Computed values

Formula, Space group, System, Theory, Remark, Result
C3P2Ti5, R-3m, -, r2SCAN, -, lattice constant a 3.172 Å; lattice constant c 41.62 Å
HgSe2Te2Zn3, R3m, -, r2SCAN, -, lattice constant a 4.238 Å; lattice constant c 42.01 Å
Bi2GeSe4, R-3m, -, r2SCAN+rVV10, -, lattice constant a 4.090 Å; lattice constant c 39.17 Å; density 7.079 g/cm³; mean distance to the nearest neighbour 2.836 Å; mean spacing of the layers 13.06 Å
AgAs2NaRa, F222, -, r2SCAN, -, lattice constant a 6.715 Å; lattice constant b 6.716 Å; lattice constant c 11.38 Å; density 6.560 g/cm³; mean distance to the nearest neighbour 2.874 Å; mean distance from Na to its 4 nearest neighbours 2.848 Å
Al3Pt5, Pbam, "cobalt dopant on a platinum site (Co_Pt) (next to 5 Al and 7 Pt), 1/20 substitution", r2SCAN, -, lattice constant a 5.391 Å; lattice constant b 10.74 Å; lattice constant c 3.967 Å; mean distance from the doped site to its 12 nearest neighbours 2.691 Å; change in volume per atom -1.222 %
double perovskite Ba2FeO6W, Fm-3m, "silver dopant on an iron site (Ag_Fe), 1/4 substitution", r2SCAN, -, lattice constant a 8.183 Å; mean distance from the doped site to its 6 nearest neighbours 2.245 Å; change in volume per atom 3.365 %
Ce3AlC, R-3m, -, PBEsol, -, lattice constant a 6.869 Å; lattice constant c 8.409 Å
Cd2MgS2Se, Imm2, "arsenic dopant on a selenium site (As_Se), 1/5 substitution", HSE06, -, lattice constant a 4.099 Å; lattice constant b 4.203 Å; lattice constant c 17.91 Å; mean distance from the doped site to its 4 nearest neighbours 2.622 Å; change in volume per atom 0.128 %
Ba2S8Sn3, C2/m, "arsenic dopant on a sulfur site (As_S) (site 2 of 3), 1/16 substitution", r2SCAN, -, lattice constant a 15.18 Å; lattice constant b 7.729 Å; lattice constant c 6.600 Å; mean distance from the doped site to its 2 nearest neighbours 2.653 Å; change in volume per atom 1.147 %
CGeSi2, Cm, "gallium dopant on a silicon site (Ga_Si) (site 4 of 6), x_Ga = 5.56%", r2SCAN, -, lattice constant a 12.93 Å; lattice constant b 3.435 Å; lattice constant c 8.530 Å; mean distance from the doped site to its 2 nearest neighbours 2.119 Å; change in volume per atom 0.213 %
AsSe2, C2/m, -, r2SCAN+D3(BJ), -, lattice constant a 15.00 Å; lattice constant b 3.847 Å; lattice constant c 5.703 Å
Zr5NbCN5, P4/mmm, -, r2SCAN, -, lattice constant a 3.234 Å; lattice constant c 13.78 Å
AlIn2, C2/c, "germanium dopant on an aluminum site (Ge_Al), 1/8 substitution", r2SCAN, -, lattice constant a 9.052 Å; lattice constant b 7.038 Å; lattice constant c 5.691 Å; mean distance from the doped site to its 10 nearest neighbours 3.004 Å; change in volume per atom 0.602 %
Sc4Co3Ge, P4/mmm, -, PBEsol, -, lattice constant a 3.132 Å; lattice constant c 12.65 Å; density 5.745 g/cm³; mean distance to the nearest neighbour 2.685 Å; mean distance from Ge to its 14 nearest neighbours 2.977 Å
Ni2Al2Se5, P-3m1, -, r2SCAN+rVV10, not the ground state; doubtful, lattice constant a 3.695 Å; lattice constant c 15.44 Å; density 5.153 g/cm³; mean distance to the nearest neighbour 2.395 Å; mean spacing of the layers 15.44 Å
Hg2SeTe, P3m1, -, r2SCAN, -, lattice constant a 4.516 Å; lattice constant c 7.398 Å; density 7.724 g/cm³; mean distance to the nearest neighbour 2.726 Å; mean distance from Hg to its 4 nearest neighbours 2.770 Å